At the r2SCAN+D3(BJ) level, Ag2CuAsSe4 (space group No. 82) shows a volume of 23.9 Å³ per atom.
At the DFT-LDA level, Hf4Mn (space group No. 87) (remark: doubtful: it includes the strain energy of another functional's geometry) shows a formation energy of -0.04 eV per atom.
At the optB88-vdW+SOC level, TiNbO4 (space group No. 119) (+2% uniaxial strain along [001]) shows a magnetic moment of 0.11 μB per atom.
According to DFT-LDA, Sr2PtTeO6 (space group C2/m) has a hole mass (harmonic mean over directions) of 2.941 m_e.
According to TPSS, Sr2YS3 (space group No. 164) has a density of states within about 0.2 eV of the Fermi level of 0.242 states/eV per atom.
At the HISS level, Ba2Sn3O8 (space group No. 12) (+1.5% biaxial strain in the (001) plane) shows a calculated smallest direct gap of 5.329 eV, an energy relative to the unstrained cell of 3.204 meV/atom and a mean in-plane stress, positive in tension of 2.111 GPa.
According to HSE06 hybrid DFT, CsLi2F3 (space group No. 139) has a calculated smallest direct gap of 9.449 eV.
At the r2SCAN meta-GGA level, PdNiBi (space group No. 189) shows a volume of 17.7 Å³ per atom.
According to r2SCAN meta-GGA, Nb8Au (space group I4/mmm) has a lowest optical phonon at the zone centre (negative if imaginary) of 99.01 cm⁻¹.
At the optB86b-vdW level, Sr2SI2 (space group R-3m) shows a volume of 36.5 Å³ per atom.
According to GGA-PBEsol, ordered Sn0.5Si0.5HfO4 (space group No. 71) has a transverse speed of sound in a polycrystal of 3.602 km/s and an elastic Debye temperature of 536.5 K.
At the GGA-PBEsol level, ordered Rb2Se0.5Te0.5 (space group No. 166) shows an elastic constant C33 of 21.92 GPa, an elastic constant C44 of 6.79 GPa, a Poisson's ratio (Hill average) of 0.309, a longitudinal speed of sound in a polycrystal of 2.590 km/s, a transverse speed of sound in a polycrystal of 1.362 km/s and an elastic Debye temperature of 126.6 K.